DFT results

rVV10 gives AgTlCs₂Br₆ [Fm3̄m] a mean atomic volume of 35.3 Å3/atom.